Computed values

With DFT-r2SCAN, we obtain for MgAg6Al in P4/mmm, tetragonal a bulk modulus K of 100 GPa.
With DFT-HSE06, we obtain for TiZnGa in P6_3/mmc, hexagonal a bulk modulus K of 121 GPa.
With PET-OMat-S (machine-learned potential), we obtain for Nb11Mo in Cmmm, orthorhombic a bulk modulus K of 176 GPa.
Calculations on MnFeAl in I4mm with SevenNet-l3i5 (machine-learned potential) (remark: doubtful: it relaxed to a cell whose proportions differ from the given one's by over 8%) yield a bulk modulus K of 117 GPa.
Calculations on VAs2 in I4/mmm, tetragonal with DFT-r2SCAN yield a bulk modulus K of 122 GPa.
Calculations on TiPdAl in P6_3/mmc, hexagonal with DFT-PBEsol yield a bulk modulus K of 151 GPa.
With DFT-PBEsol, we obtain for TaMo15 in Pm-3m, cubic a bulk modulus K of 278 GPa.
Calculations on Ga2SbB2As5 in Imm2 with MACE-MPA-0 (machine-learned potential) yield a bulk modulus K of 54 GPa.
With PET-OMAD-S (machine-learned potential), we obtain for Sc2RuAu in P4_2/mmc, tetragonal a bulk modulus K of 128 GPa.
Calculations on Li9NTe3 in Pm-3m with PET-MAD-S 1.6 (machine-learned potential) yield a bulk modulus K of 33 GPa.
With PET-OMat-S (machine-learned potential), we obtain for YTi4Mn5 in P4/mmm a bulk modulus K of 94 GPa.
With DFT-r2SCAN, we obtain for Sr4CuAuAs2 in P4/mmm, tetragonal a bulk modulus K of 44 GPa.
Calculations on NbRu8 in I4/mmm, tetragonal with PET-MAD-S 1.6 (machine-learned potential) yield a bulk modulus K of 248 GPa.
With Stillinger-Weber (force field), we obtain for Cd6S5Se in P31m, trigonal a bulk modulus K of 60 GPa.
With PET-OMat-S (machine-learned potential), we obtain for SrAu2ZnSn in C2, monoclinic a bulk modulus K of 56 GPa.
Calculations on Ti3GeO in Pm-3m, cubic (with the lattice vectors of Ti3PbO) with DFT-PBEsol yield a bulk modulus K of 103 GPa.